Calculated properties

Within r2SCAN, TaZnGa (space group Amm2) is found to have a states at the Fermi level per eV per atom of its element (Ta 5d) of 0.42, a states at the Fermi level per eV per atom of its element (Zn 3d) of 0.010, a states at the Fermi level per eV per atom of its element (Ga 4s) of 0.007 and a states at the Fermi level per eV per atom of its element (Ga 4p) of 0.080.